DFT results

At the DFT (r2SCAN) level, tetragonal Al₃Ta (I4/mmm) (tI8 D0₂₂, stretched along [111] under uniaxial stress) (remark: past the first instability in r2SCAN) shows a lowest normal-mode frequency of a small supercell at tensile strain ε = 15% (centre-of-mass translations omitted, negative for an unstable mode) of -1.43 THz and a lowest normal-mode frequency of a small supercell at tensile strain ε = 17.5% (centre-of-mass translations omitted, negative for an unstable mode) of -2.49 THz.
At the DFT (r2SCAN) level, tetragonal W₅Si₃ (I4/mcm) (W₅Si₃ structure, under uniaxial tensile stress along [110]) (remark: past the first instability in r2SCAN) shows a lowest Γ-point optical phonon frequency at 12.5% tension (imaginary given as negative) of -0.29 THz.